Calculated properties

Calculations on MnN2Br2 (C2/m) with r²SCAN+rVV10 yield a net magnetization of 0.00 μB/atom.

With r²SCAN+U, we obtain for Na₁₀Mn₂O₉ (No. 2) a net magnetization of 0.29 μB/atom.

With r2SCAN, we obtain for Hf3Al2N (P4132) a net magnetization of 0.07 μB/atom.

Calculations on Mg₁₄NiMnO₁₆ (No. 123) with r²SCAN+U yield a net magnetization of 0.00 μB/atom.